[GGA-PBEsol] Cs4HgP2 (R-3m): formation energy = -0.38 eV/atom
[CHGNet 0.3.0 (machine-learned potential)] WV3O8 (Cmmm): volume = 11.0 Å³/atom